Formula & System & Functional & Remark & Result \\
\hline
breaking of the Si-N bond by OH⁻(aq) in SiN_x modeled as the cluster Si(OH)$_{2}$F-NHSiH$_{3}$ & 1 M etchant, 3 more waters treated explicitly, associative channel & DLPNO-CCSD(T)/CBS//B3LYP-D4 plus ωB97M-V/SMD solvation & this method missed its lab check; in ωB97M-V/SMD it lies below a neighboring minimum, so is no barrier from that side & free energy of the H-transfer transition state TS3 relative to the isolated reactants at 25 °C 18.5 kJ mol⁻¹ \\
Si-H bond cleavage in Si(SiH$_{3}$)(SnH$_{3}$)(OH)-H (SiGeSn cluster model) by aqueous OH⁻ & 1 M etchant, 3 more waters treated explicitly, associative channel & r2SCAN-D4/SMD//B3LYP-D4 & this method missed its lab check; in ωB97M-V/SMD it lies below a neighboring minimum, so is no barrier from that side & free energy of the H-transfer transition state TS3 relative to the isolated reactants at 25 °C 2.7 kJ mol⁻¹ \\
acidic Si–O hydrolysis (cluster: Si(OSiH$_{3}$)F$_{2}$-OSiH$_{3}$, model for: SiO$_{2}$, etchant: aq. H$_{3}$O⁺) & 1 M etchant, 3 more waters treated explicitly, associative channel & ωB97M-V/SMD//B3LYP-D4 & this method missed its lab check; probably too high, as the hydronium must stay beside the bond & free energy of the H-transfer transition state TS3 relative to the isolated reactants at 25 °C 77.8 kJ mol⁻¹; G(INT4, adduct) − G(separated reactants) at 25 °C 75.8 kJ mol⁻¹; free-energy difference at 25 °C (fifth intermediate, an adduct, minus separated reactants) 72.9 kJ mol⁻¹; Gibbs free energy change at 25 °C on going from the separated reactants to transition state 4 (breaking of the Si-O bond) 78.7 kJ mol⁻¹; Gibbs free energy of the product complex relative to the separated reactants at 25 °C 55.0 kJ mol⁻¹ \\
the aqueous cleavage of the Si-N bond of SiH3-NHSiH3 (a cluster model of hydrogen-rich nitride or polysilazane) by F⁻ & 3 further explicit waters, etchant at 1 mol/L, associative path & ωB97M-V/C-PCM//B3LYP-D4 & this method missed its lab check; no saddle was found, so a constrained structure stands in for it & ΔG(TS3, Si–N cleavage) vs. separated reactants at 25 °C 77.0 kJ mol⁻¹ \\
F⁻-assisted hydrolysis of the Si–N bond in the silicon nitride cluster model Si(NHSiH$_{3}$)$_{2}$F-NHSiH$_{3}$ in aqueous solution & 1 M etchant, 3 more waters treated explicitly, associative channel & ωB97M-V/C-PCM//B3LYP-D4 & this method missed its lab check; in ωB97M-V/SMD it lies below a neighboring minimum, so is no barrier from that side & ΔG(TS3, Si–N cleavage) vs. separated reactants at 25 °C 22.0 kJ mol⁻¹ \\
SiH$_{2}$(OH)-Si(SiH$_{3}$)$_{2}$GeH$_{3}$ + HF reaction in water (Si-Si cleavage, SiGe cluster model) & 1 M etchant, 3 more waters treated explicitly, associative channel & ωB97M-V/C-PCM//B3LYP-D4 & this method missed its lab check; in ωB97M-V/SMD it lies below a neighboring minimum, so is no barrier from that side & free energy of the H-transfer transition state TS3 relative to the isolated reactants at 25 °C 49.1 kJ mol⁻¹ \\
rupture of the Si–N bond of Si(NH$_{2}$)$_{2}$F-NHSiH$_{3}$ (a molecular model of silicon nitride) by the OH⁻ anion together with the N(CH$_{3}$)$_{4}$⁺ cation in water & 3 additional explicit water molecules, 1 M preassociated etchant, associative pathway & PBE0-D3(BJ)/SMD//B3LYP-D4 & this method missed its lab check; in ωB97M-V/SMD it lies below a neighboring minimum, so is no barrier from that side & ΔG(TS3, Si–N cleavage) vs. separated reactants at 25 °C 25.0 kJ mol⁻¹ \\
aqueous cleavage of the Si-Si bond of Si(OH)-Si at a corner of a ten-atom cage cut from silicon and capped with H, as on a (111) face (a cluster model of silicon) by water & in neat water with 3 additional explicit waters, associative route & PBE0-D3(BJ)/SMD//B3LYP-D4 & this method missed its lab check; in ωB97M-V/SMD it lies below a neighboring minimum, so is no barrier from that side & Gibbs free energy of TS3 (2 H transfers) relative to the separated reactants at 25 °C 96.1 kJ mol⁻¹ \\
breaking of the Sn-O bond in a cluster model of SnO$_{2}$, Sn(OH)$_{3}$-OSn(OH)$_{3}$, on reaction with F⁻ in the aqueous phase & 6 additional explicit water molecules, 1 M etchant, pathway in which the metal first binds the incoming group & PBE0-D3(BJ)/SMD//B3LYP-D4 & this method missed its lab check; no saddle was found, so a constrained structure stands in for it; includes the metal's uptake of water; the metal may hold too few waters; forms with a further bridge, which can be much lower, were left out & ΔG(TS3, Sn–O cleavage) vs. separated reactants at 25 °C -51.3 kJ mol⁻¹ \\
scission of the Si–N bond in a corner SiF-NH moiety of the Si$_{4}$(NH)$_{6}$ cage, a molecular model of silicon nitride with H substituents at the remaining corners, by aqueous F⁻ & 1 M etchant, 3 more waters treated explicitly, associative channel & LC-ωPBE-D3(BJ)/SMD//B3LYP-D4 & this method missed its lab check; in ωB97M-V/SMD it lies below a neighboring minimum, so is no barrier from that side & ΔG(TS3, Si–N cleavage) vs. separated reactants at 25 °C 46.1 kJ mol⁻¹ \\
the aqueous cleavage of the Si-Si bond of SiH2(OH)-Si(SiH3)3 (a cluster model of silicon) by HF & 3 further explicit waters, etchant at 1 mol/L, associative path & LC-ωPBE-D3(BJ)/SMD//B3LYP-D4 & this method missed its lab check; in ωB97M-V/SMD it lies below a neighboring minimum, so is no barrier from that side & free energy of the H-transfer transition state TS3 relative to the isolated reactants at 25 °C 55.9 kJ mol⁻¹ \\
neutral Si–N hydrolysis of Si(NH$_{2}$)(OH)$_{2}$-NH$_{2}$ (Si3N4 cluster model) in water & in neat water with 3 additional explicit waters, associative route & PBE0-D3(BJ)/SMD//B3LYP-D4 & this method missed its lab check; in ωB97M-V/SMD it lies below a neighboring minimum, so is no barrier from that side & Gibbs free energy of TS3 (2 H transfers) relative to the separated reactants at 25 °C 42.5 kJ mol⁻¹ \\
splitting of Si(OH)F$_{2}$-OSi(OH)$_{3}$ (model cluster for SiO$_{2}$) at its Si–O bond by the HF$_{2}$⁻ anion together with the NH$_{4}$⁺ cation in aqueous medium & 3 additional explicit water molecules, 1 M preassociated etchant, associative pathway & LC-ωPBE-D3(BJ)/SMD//B3LYP-D4 & this method missed its lab check; in ωB97M-V/SMD it lies below a neighboring minimum, so is no barrier from that side & free energy of the H-transfer transition state TS3 relative to the isolated reactants at 25 °C -1.1 kJ mol⁻¹ \\
aqueous cleavage of the Si-N bond of Si(NH2)2-NH in the ring Si(NH2)2NH(SiH2NH) (a cluster model of silicon nitride) by F⁻ & 1 M etchant, 3 more waters treated explicitly, associative channel & PBE0-D3(BJ)/SMD//B3LYP-D4 & this method missed its lab check; in ωB97M-V/SMD it lies below a neighboring minimum, so is no barrier from that side & ΔG(isolated reactants → TS3) at 25 °C with Si-N bond breaking and H transfer in TS3 16.7 kJ mol⁻¹ \\
breaking of the Si-Ge bond in a cluster model of SiGe, SiH$_{3}$-GeH$_{3}$, on reaction with F⁻ in the aqueous phase & 1 M etchant, 3 more waters treated explicitly, associative channel & PBE0-D3(BJ)/SMD//B3LYP-D4 & this method missed its lab check; no saddle was found, so a constrained structure stands in for it & G$_{rel}$ of the 3rd TS (Si-O bond-forming step, T = 25 °C, zero at separated reactants) 72.9 kJ mol⁻¹ \\
cleavage of the In–Sb bond by HF in water for the InCl$_{2}$(H$_{2}$O)-SbH$_{2}$ cluster model of InSb & 3 additional explicit water molecules, 1 M etchant, pathway in which the metal first binds the incoming group & ωB97M-V/C-PCM//B3LYP-D4 & this method missed its lab check; the vibrations don't confirm a saddle; includes the metal's uptake of water; the metal may hold too few waters & ΔG(TS3, In–Sb cleavage) vs. separated reactants at 25 °C 47.3 kJ mol⁻¹ \\
rupture of the Y–O linkage of Y(OH)$_{2}$(H$_{2}$O)–OSi(OH)$_{3}$ (a molecular model of yttrium silicate) on reaction with H$_{3}$PO$_{4}$ in water & 3 additional explicit water molecules, 1 M etchant, pathway in which the metal first binds the incoming group & ωB97M-V/SMD//B3LYP-D4 & this method missed its lab check; in ωB97M-V/SMD it lies below a neighboring minimum, so is no barrier from that side; includes the metal's uptake of water; the metal may hold too few waters; forms with a further bridge, which can be much lower, were left out & ΔG(TS3, Y–O cleavage) vs. separated reactants at 25 °C -106.4 kJ mol⁻¹ \\
acidic Ge–O hydrolysis (cluster: Ge(OH)$_{2}$F-OGe(OH)$_{3}$, model for: GeO$_{2}$, etchant: aq. H$_{3}$O⁺) & 1 M etchant, 3 more waters treated explicitly, associative channel & ωB97M-V/C-PCM//B3LYP-D4 & this method missed its lab check; in ωB97M-V/SMD it lies below a neighboring minimum, so is no barrier from that side; probably too high, as the hydronium must stay beside the bond & free energy of the H-transfer transition state TS3 relative to the isolated reactants at 25 °C 43.5 kJ mol⁻¹ \\
reaction Si(SiH$_{3}$)$_{2}$(OH)-SiH$_{3}$ + H2O (Si-Si cleavage, aqueous, Si cluster model) & in neat water with 6 additional explicit waters, associative route & PBE0-D3(BJ)/SMD//B3LYP-D4 & this method missed its lab check; in ωB97M-V/SMD it lies below a neighboring minimum, so is no barrier from that side & free energy of the H-transfer transition state TS3 relative to the isolated reactants at 25 °C 75.7 kJ mol⁻¹ \\
cleavage of the Ga–As bond by H$_{3}$PO$_{4}$ in water for the Ga(OH)$_{2}$(H$_{2}$O)-AsH$_{2}$ cluster model of GaAs & 3 additional explicit water molecules, 1 M etchant, pathway in which the metal first binds the incoming group & LC-ωPBE-D3(BJ)/SMD//B3LYP-D4 & this method missed its lab check; in ωB97M-V/SMD it lies below a neighboring minimum, so is no barrier from that side; includes the metal's uptake of water; the metal may hold too few waters & ΔG(TS3, Ga–As cleavage) vs. separated reactants at 25 °C -9.3 kJ mol⁻¹ \\
Ga-As cleavage by aqueous acetic acid in a Ga(OH)$_{2}$(H$_{2}$O)-AsH$_{2}$ cluster representing GaAs & 3 additional explicit water molecules, 1 M etchant, pathway in which the metal first binds the incoming group & ωB97M-V/C-PCM//B3LYP-D4 & this method missed its lab check; in ωB97M-V/SMD it lies below a neighboring minimum, so is no barrier from that side; includes the metal's uptake of water; the metal may hold too few waters & ΔG(TS3, Ga–As cleavage) vs. separated reactants at 25 °C 10.4 kJ mol⁻¹ \\
Si–O bond cleavage in SiF$_{3}$-OSi(OH)$_{3}$ (SiO$_{2}$ cluster model) by HF with H$_{3}$PO$_{4}$ in aqueous solution & 3 additional explicit water molecules, 1 M preassociated etchant, associative pathway & ωB97M-V/SMD//B3LYP-D4 & this method missed its lab check; in ωB97M-V/SMD it lies below a neighboring minimum, so is no barrier from that side & free energy of the H-transfer transition state TS3 relative to the isolated reactants at 25 °C 8.1 kJ mol⁻¹; ΔG(isolated reactants → H-transfer TS4) at 25 °C 22.1 kJ mol⁻¹ \\
the aqueous cleavage of the Si-N bond of Si(NH2)2F-NHSiH3 (a cluster model of silicon nitride) by water & 2 further explicit waters, in pure water, associative path & PBE0-D3(BJ)/SMD//B3LYP-D4 & this method missed its lab check; in ωB97M-V/SMD it lies below a neighboring minimum, so is no barrier from that side & free energy of the H-transfer transition state TS3 relative to the isolated reactants at 25 °C 20.3 kJ mol⁻¹; ΔG(isolated reactants → H-transfer TS4) at 25 °C 20.1 kJ mol⁻¹ \\
aqueous-phase Si-N cleavage by HF + HCl in Si(NH$_{2}$)$_{3}$-N(SiH$_{3}$)$_{2}$ (SiN cluster model) & 3 additional explicit water molecules, 1 M preassociated etchant, associative pathway & PBE0-D3(BJ)/SMD//B3LYP-D4 & this method missed its lab check; in ωB97M-V/SMD it lies below a neighboring minimum, so is no barrier from that side & free energy of the H-transfer transition state TS3 relative to the isolated reactants at 25 °C -80.1 kJ mol⁻¹ \\
aqueous cleavage of the In-O bond of In(OH)2(H2O)-OIn(OH)2(H2O) (a cluster model of In2O3) by oxalic acid & 3 additional explicit water molecules, 1 M etchant, pathway in which the metal first binds the incoming group & ωB97M-V/SMD//B3LYP-D4 & this method missed its lab check; no saddle was found, so a constrained structure stands in for it; includes the metal's uptake of water; the metal may hold too few waters; forms with a further bridge, which can be much lower, were left out & ΔG(TS3, In–O cleavage) vs. separated reactants at 25 °C -88.9 kJ mol⁻¹ \\
HF-mediated Si–N bond cleavage in the Si(NH$_{2}$)$_{2}$F-NHSiH$_{3}$ cluster model of SiN_x in water & 1 M etchant, 6 more waters treated explicitly, associative channel & ωB97M-V/SMD//B3LYP-D4 & this method missed its lab check; in ωB97M-V/SMD it lies below a neighboring minimum, so is no barrier from that side & free energy of the H-transfer transition state TS3 relative to the isolated reactants at 25 °C -5.7 kJ mol⁻¹; free energy of TS4 (2 hydrogen transfers) relative to the isolated reactants at 25 °C -25.2 kJ mol⁻¹ \\
SiH$_{2}$(OH)-Si(SiH$_{3}$)(GeH$_{3}$)$_{2}$ + HF reaction in water (Si-Si cleavage, SiGe cluster model) & 1 M etchant, 3 more waters treated explicitly, associative channel & ωB97M-V/C-PCM//B3LYP-D4 & this method missed its lab check; in ωB97M-V/SMD it lies below a neighboring minimum, so is no barrier from that side & free energy of the H-transfer transition state TS3 relative to the isolated reactants at 25 °C 47.2 kJ mol⁻¹ \\
cleavage of the Si–Si bond in the Si cluster model Si(SiH$_{3}$)F$_{2}$-SiH$_{3}$ by NH$_{3}$ in water & 1 M etchant, 3 more waters treated explicitly, associative channel & ωB97M-V/SMD//B3LYP-D4 & this method missed its lab check; in ωB97M-V/SMD it lies below a neighboring minimum, so is no barrier from that side & Gibbs free energy of TS3 (2 H transfers) relative to the separated reactants at 25 °C 80.8 kJ mol⁻¹ \\
acidic Si–O hydrolysis (cluster: Si(OH)F$_{2}$-OSiH$_{3}$, model for: SiO$_{2}$, etchant: aq. H$_{3}$O⁺) & 1 M etchant, 3 more waters treated explicitly, associative channel & DLPNO-CCSD(T)/CBS//B3LYP-D4 plus ωB97M-V/SMD solvation & this method missed its lab check; in ωB97M-V/SMD it lies below a neighboring minimum, so is no barrier from that side; probably too high, as the hydronium must stay beside the bond & free energy of the H-transfer transition state TS3 relative to the isolated reactants at 25 °C 78.0 kJ mol⁻¹ \\
H$_{2}$PO$_{4}$⁻-promoted Si–O bond hydrolysis of the SiO$_{2}$ cluster model Si(OSiH$_{3}$)$_{2}$F-OSiH$_{3}$ in water & 1 M etchant, 3 more waters treated explicitly, associative channel & ωB97M-V/SMD//B3LYP-D4 & this method missed its lab check; in ωB97M-V/SMD it lies below a neighboring minimum, so is no barrier from that side & free energy of the H-transfer transition state TS3 relative to the isolated reactants at 25 °C 41.6 kJ mol⁻¹ \\
cleavage of the Si–Si bond in the Si cluster model Si(SiH$_{3}$)(OH)F-SiH$_{3}$ by HF in water & 1 M etchant, 3 more waters treated explicitly, associative channel & PBE0-D3(BJ)/SMD//B3LYP-D4 & this method missed its lab check; in ωB97M-V/SMD it lies below a neighboring minimum, so is no barrier from that side & free energy of the H-transfer transition state TS3 relative to the isolated reactants at 25 °C 56.9 kJ mol⁻¹ \\
Si-N bond-breaking step in wet etching of hydrogen-rich nitride or polysilazane by water alone (cluster model SiH$_{3}$-NHSiH$_{3}$) & in neat water with 3 additional explicit waters, associative route & PBE0-D3(BJ)/SMD//B3LYP-D4 & this method missed its lab check; a structure keeps a stray imaginary mode & Gibbs energy of the third transition state relative to the separated reactants (Si-N breaks and Si-O breaks, 25 °C) 90.0 kJ/mol \\